Calculations on SnCdPb2S4 (Cmmm, orthorhombic) with PET-MAD-S 1.6 (machine-learned potential) yield an E_form of -0.61 eV atom⁻¹.